Simulation summary

With r2SCAN, we obtain for SiGe (F-43m) with Bi on 0.926% of the Ge sites (2.2×10²⁰ cm⁻³) (ordered alloy, periodic array of neutral dopants, at the undoped r2SCAN lattice, no spin-orbit coupling) (remark: not checked against measurements) a VBM energy of the doped crystal relative to the pristine VBM, after alignment at the host cores of -0.010 eV, a spectral weight PKm(k) of the valence band edge state of 100 %, a Bi share of the VB edge of 0.6 %, a conduction-band shift ΔEc relative to the undoped crystal, aligned at the host cores of -0.030 eV, a remaining spectral weight at the bottom of the conduction band of 97 % and a Bi character of the CBM of 2.1 %. Calculations on the reaction 1/2 F2(g) → F(surface) on F/TiN(100) with 16.8 F atoms nm⁻² adsorbed on the originally clean surface (0.71 nm^2 surface supercell) with RPBE//r2SCAN+rVV10 (remark: not checked against measurements; a rebuilt layer, which a real surface needn't reach; the slab may be too thin) yield an average reaction energy from zero to this coverage of -3.58 eV and an average ΔE of reaction over the coverage range from 11.2 per nm² to the present coverage of -3.27 eV. With r2SCAN+rVV10//rev-vdW-DF2, we obtain for PdP2 (C2/c) (remark: not checked against measurements; counts from a falsely ferromagnetic state of an element) a ΔGf at T = 200 °C (harmonic, reference states: solid Pd, black P) of -0.472 eV per atom, a ΔGf at T = 300 °C (harmonic, reference states: solid Pd, black P) of -0.467 eV per atom and a ΔGf at T = 400 °C (harmonic, reference states: solid Pd, black P) of -0.463 eV per atom. Calculations on La,Nb-codoped polar orthorhombic ZrO2 (Pca2₁) with 6.25% La and 6.25% Nb on the cation sites ((001)-oriented film, ε = +2% (biaxial), one Zr28La2Nb2O64 special quasirandom structure, monodomain, x1 along the long cell axis, x3 along P referenced to fluorite) with LDA (remark: not checked against measurements) yield a d33,eff of a clamped film along the film normal of -8.20 pm/V. Calculations on an O atom (bonded to 1 In, 1 Ga and 2 Zn; 3.94 Å from the defect) at interstitial H (charge -1; as H on metal; nearest metals In at 1.9 Å, In at 1.9 Å, Ga at 2.7 Å, Zn at 3.0 Å and Zn at 3.0 Å) in amorphous In-Ga-Zn oxide (In:Ga:Zn = 3:1:1) with r2SCAN (remark: such values missed their lab check; a learned potential made the glass; usually not the lowest form at this charge; includes a lasting rearrangement of the glass) yield a NQCC C_Q for ¹⁷O of -3.44 MHz and a quadrupolar asymmetry parameter ηQ of 0.55. With transition-state theory on rev-vdW-DF2//r2SCAN+rVV10, we obtain for the reaction B2H6 → B2H6* (in which its B-H bond parts) on amorphous Si3N4, surface groups: 4.3 NH2/nm² + 4.3 NH/nm² (lateral cell area 1.16 nm², under 10 Pa of gas) (remark: this method missed its lab check on sticking probabilities; its edge-sharing tetrahedra may be unusually reactive; one patch of a glass that a learned potential made; other bonds change too; the product can fall back, so it assumes a further step that takes 1 s; the slab has a lower form) a log₁₀ of the net reaction rate per surface site (s⁻¹) at 150 °C, side reactions ignored of -1.9, a log₁₀ of the net reaction rate per surface site (s⁻¹) at 250 °C, side reactions ignored of -3.8, a log₁₀ of the net reaction rate per surface site (s⁻¹) at 350 °C, side reactions ignored of -5.1 and a log₁₀ of the net reaction rate per surface site (s⁻¹) at 450 °C, side reactions ignored of -6.1. Calculations on trichloro(cyclopentadienyl)hafnium adsorbed on methylated amorphous SiO2 (a model of SiOCH), with 2.8 Si-CH3 and 1.4 OH per nm² (1.45 nm² cell) with optB88-vdW//r2SCAN+rVV10 (remark: not checked against measurements; one patch of a glass that a learned potential made; the slab may have a lower form) yield a molecular E_ads, negative for exothermic adsorption of -0.87 eV. With r2SCAN, we obtain for Sb substitution for Si at the Σ11 (113)[1-10] symmetric tilt GB in fluorite CoSi2 (0.94 nm² per solute atom) (remark: not checked against measurements) a min E_seg vs. substitutional solute in bulk CoSi2 (E_seg < 0: segregation favored) of -0.62 eV. With scalar-relativistic LDA, we obtain for an isolated pair of neutral Zr and Lu atoms (lowest electronic state found, relative to the separate atoms) (remark: not checked against measurements) an interatomic potential at 0.8 Å of 567.1 eV, an interatomic potential at 0.9 Å of 343.1 eV, an interatomic potential at 1 Å of 209.8 eV, an interatomic potential at 1.1 Å of 130.1 eV, an interatomic potential at 1.2 Å of 81.67 eV and an interatomic potential at 1.3 Å of 51.31 eV. Calculations on an O atom (in CH3O3S; bonded to S, and to Hf of the surface; one of 2 alike) of reacted MeSO3H (split into CH3O3S (on Hf) and H (on O)) on hydroxylated m-HfO2(-111) with terminal and bridging OH coverages of 2.3 and 2.3 nm⁻² (θ = 0.76 nm⁻²) with PBEsol ΔSCF on r2SCAN+rVV10 geometries (remark: not checked against measurements; other products may be lower) yield an O 1s binding energy shift relative to O bonded to S in gas-phase methanesulfonic acid of -1.53 eV. Calculations on the ligand transfer F* + SiCl4 → Cl* + SiFCl3, which hands Cl to a top Zn atom (originally bonded to 5 F) on ZnF2(110) (1.65 nm² cell) with transition-state theory on RPBE//r2SCAN+rVV10 (remark: r2SCAN+rVV10 missed its lab check on barriers) yield a base-10 logarithm of the forward rate per unoccupied site in s⁻¹, from the gas at 1 Torr, 150 °C of -12.3, a base-10 logarithm of the forward rate per unoccupied site in s⁻¹, from the gas at 1 Torr, 250 °C of -9.8 and a base-10 logarithm of the forward rate per unoccupied site in s⁻¹, from the gas at 1 Torr, 350 °C of -8.0. Calculations on Li-doped monoclinic ZrO2 (P21/c) with Li on 6.25% of cation sites and charge-compensating vacancies on 4.69% of O sites (unstressed, disorder represented by a single Zr30Li2O61 quasirandom cell) with r2SCAN (remark: not checked against measurements) yield a ⟨ε∞⟩ of 4.65. With r2SCAN + spin-orbit coupling, we obtain for C15 Al2Ca (Fd-3m) (remark: not checked against measurements) a Fermi surface area (both spin channels included) of 26.1 Å⁻², an average carrier speed at the Fermi level of 8.65 ×10⁵ m/s and an electronic density of states at the Fermi energy, N(EF) of 0.408 states/(eV atom). With HSE06 on r2SCAN geometries, we obtain for an In atom (neighbours O at 2.09, 2.10, 2.13, 2.19 and 2.21 Å; H at 2.23 Å; nearest metal Ga at 2.95 Å; 2.23 Å from the defect) at an O vacancy holding two H (charge +1; as two H on metals; the missing O was bonded to 2 In, 1 Ga and 1 Zn; nearest metals Ga at 1.7 Å, Zn at 2.0 Å, In at 2.6 Å, In at 2.9 Å and Ga at 3.1 Å) in amorphous InGaZnO4 of low density (5.53 g/cm³) (remark: a learned potential made the glass; the structure isn't a minimum in HSE06; this method's Ga and In couplings were 30 to 70% too small in two measured radicals; the isotropic part lacks core polarization; this form is never the stable one in HSE06) a ¹¹⁵In Fermi contact hyperfine coupling of -43.1 MHz, a ¹¹⁵In hyperfine interaction along the principal axis of weakest coupling of -30.1 MHz, an intermediate-magnitude principal value of the ¹¹⁵In hyperfine tensor of -46.2 MHz and a ¹¹⁵In hyperfine coupling tensor principal component (largest in magnitude) of -53.0 MHz. With r2SCAN-D4//ωB97X-D3(BJ), we obtain for gaseous BiCl2 (name: bismuth dichloride) (remark: not checked against measurements) a vertical ionization energy of 8.37 eV, an adiabatic IE of 8.35 eV, an EA_v of 1.82 eV, an adiabatic electron affinity (EA_a) of 2.41 eV and an anion vertical detachment energy of 3.36 eV. Calculations on TaBr4 adsorbed on the N-terminated (10-11) surface of ε-TaN with r2SCAN+rVV10//rev-vdW-DF2 (remark: the same calculation in rev-vdW-DF2 missed its lab check; some starts fell apart, so it may be short-lived) yield a surface binding energy of the adsorbate, Eb (negative if bound) of -5.73 eV and a formation energy referenced to solid Ta and gas-phase HBr and H2 of -8.38 eV. With LAK + defect scattering theory, we obtain for interstitial Li in LiAl (Fd-3m) (remark: not checked against measurements; may not be converged with the cell's size; a host atom left its site as it relaxed; another form has nearly the same energy) a specific residual resistivity (dilute limit) of 34.2 μΩ cm per at.%. With r2SCAN+rVV10, we obtain for a free-standing ZrO2 slab (parent phase: antipolar orthorhombic Pbca, orientation: (011), cation layers: 3) (indices based on a 10.1 × 5.3 × 5.1 Å unit cell, bare surfaces) (remark: not checked against measurements; the film left that phase as it relaxed, and what it became depends on the search) a surface excess energy per unit area relative to the parent crystal, averaged over both sides of 1.687 J m⁻², an E_rel (reference: bulk monoclinic P21/c) of 1314.3 meV per cation and an absolute value of the vacuum-level discontinuity across the film of 0.01 eV. Calculations on surface-bound SiCl2N(CH3)2 on (10-11)-oriented hexagonal MoSi2 with silicon termination with r2SCAN+rVV10//rev-vdW-DF2 (remark: the same calculation in rev-vdW-DF2 missed its lab check) yield a formation energy with respect to gaseous CH4, NH3, SiH4, HCl and H2 of -1.53 eV. Calculations on one Br-for-Si substitution 0.4 Å deep in NbSi2(10-12) with Si termination (Br shifts off the site during geometry optimization) with r2SCAN+rVV10 on rescaled rev-vdW-DF2 geometries (remark: the same calculation in rev-vdW-DF2 missed its lab check on pure metals) yield a substitutional formation energy E_f (μ_Br from gaseous HBr minus 1/2 H2, μ_Si from bulk solid Si) of -1.34 eV and an E_segr from a like site at 4.1 Å depth to this site (negative if exothermic) of -4.33 eV. With r2SCAN-D4/SMD//B3LYP-D4 with no outer waters, we obtain for the aqueous conversion of [Hf(C2H4NO2)(OH)4]⁻ (distorted octahedral, singlet, ligand bound by 1 amine N and 1 carboxyl O) to [Hf(C2H4NO2)(OH)4(H2O)]⁻ (octahedral, singlet, ligand bound by 1 carboxyl O) (balanced by liquid water; ligand, in any protonation state: glycinate) (remark: not checked against measurements) a standard Gibbs free energy change at 25 °C of 19.1 kJ mol⁻¹. Calculations on randomly located oxygen interstitial defects (O_i) in PtSi (Pnma) (defect-to-lattice-site ratio 3.0:100) with r2SCAN on PBEsol geometries (remark: the perfect host distorts too; many defects may have changed form on relaxing) yield an electronic density of states at the Fermi energy, N(EF) of 0.21 states/(eV atom). Calculations on Co on Hf's site in HfZrO4 (Pc) (net spin 3 μB at charge -2 and 2 μB at charge -3) with DD-r2SCAN (remark: the host itself traps this carrier about as well) yield a transition level ε(−2/−3) measured from the VBM of 6.01 eV and a transition level ε(−2/−3) measured down from the CBM of 0.32 eV. With rev-vdW-DF2, we obtain for one Ag-for-Si substitution 1.5 Å deep in IrSi(011) with Si termination (lattice parameters b < a < c) (remark: this method missed its lab check on pure metals; metastable, as the impurity lies lower away from the site; reference state: a whole plane shifted sideways, so it may depend on the slab's size) an E_segr from a like site at 4.5 Å depth to this site (negative if exothermic) of -0.16 eV. With PBEsol, we obtain for wurtzite AlN with Zn on 16.7% of the cation sites and Hf on 16.7% of the cation sites ((0001) film at -3% biaxial strain, one quasi-random Al32Zn8Hf8N48 cell, single domain) (remark: the same calculation in r2SCAN+rVV10 missed its lab check) a d33,eff of a clamped film along the film normal of 4.61 pm/V. Calculations on rock salt AlN with Mg on 8.33% of the cation sites and Ta on 4.17% of the cation sites (stress-free, one quasi-random Al42Mg4Ta2N48 cell) with r2SCAN+rVV10 (remark: not checked against measurements) yield a cell parameter a of 4.082 Å. Calculations on a Pca2_1 Hf0.5Zr0.5O2 (001) slab in vacuum (6 cation layers) (polar axis c, Hf and Zr in alternate planes, 1×2 cell, with 2 × (OH⁻ added on the positive face and H⁺ added on the negative face), doped with 1 Sr for Hf and 1 O vacancy per 53 Å² cell, dopants in the outermost cation layer at the polarization's positive face) with one-shot HSE06 on r2SCAN+rVV10 orbitals and geometries (remark: the same calculation in r2SCAN+rVV10 missed its lab check; includes a lasting rearrangement of the host; the doped film is only metastable with the dopants in the middle) yield a segregation energy from the film's middle (negative if favorable) of -1.131 eV per Sr. With a collision-limit estimate on ωB97M(2)//PBE0-D3(BJ), we obtain for the gas-phase reaction Si(vinyl)Cl3 → SiCl3 + vinyl (remark: not checked against measurements) a log10 of an upper bound on the high-pressure rate constant in s⁻¹ at 200 °C of -28.0, a log10 of an upper bound on the high-pressure rate constant in s⁻¹ at 300 °C of -19.7 and a log10 of an upper bound on the high-pressure rate constant in s⁻¹ at 400 °C of -14.0. With r2SCAN+rVV10, we obtain for the reaction SiH2(g) + H* → SiH3* (insertion in a surface bond) at a surface Ge atom next to Si on H-covered Si(001)-2×1 (2.36 nm² cell) (remark: not checked against measurements; no saddle was found) an Ea (relative to the path's starting point) of 0.00 eV. Calculations on CCHCHCHCHC on O-precovered Ir(111) (5.8 O/nm²) (cell cross-section 1.03 nm^2) with rev-vdW-DF2 (remark: this method missed its lab check on clean surfaces) yield an E_form using CH4 gas and H2 gas as references of 6.44 eV and a change in adsorption energy relative to the clean surface (positive = weaker binding) of 1.14 eV. With ωB97M-V//ωB97X-D3(BJ), we obtain for I atom loss from gaseous ReI3 to form ReI2 (remark: not checked against measurements) a BDE at 0 K of 2.01 eV. Calculations on the gas-phase reaction MoEt5 → MoEt4 + Et with a collision-limit estimate on ωB97M(2)//PBE0-D3(BJ) (remark: not checked against measurements) yield a log10 of an upper bound on the high-pressure rate constant in s⁻¹ at 200 °C of 6.2, a log10 of an upper bound on the high-pressure rate constant in s⁻¹ at 300 °C of 8.8 and a log10 of an upper bound on the high-pressure rate constant in s⁻¹ at 400 °C of 10.5.